monoclinic ZrO₂, complex formed by substitutional Y on the Zr site and substitutional C on the O site, charge 0, spin 1/2, on the O site with 3 Zr at a mean 2.09 Å, about C1 symmetry, nucleus: Zr with 7 O at 2.07 to 2.26 Å, 3.12 Å from the atom with the most spin by PBEsol on HSE06 geometries -> CQ(⁹¹Zr) -40.5 MHz, spin-up minus spin-down electron count in the atom's Voronoi cell 0.012 electrons
HfZrO4 [Pc], Al on Hf's site next to Al on Zr's site, polar orthorhombic phase, Hf and Zr in alternate (001) planes, charge -1, spin 1/2, about C1 symmetry, nucleus: Zr with 7 O at 2.01 to 2.40 Å, 2.4 Å from the atom with the most spin by PBEsol on HSE06 geometries (remark: this charge is never the stable one) -> CQ(⁹¹Zr) -46.5 MHz, spin-up minus spin-down electron count in the atom's Voronoi cell -0.006 electrons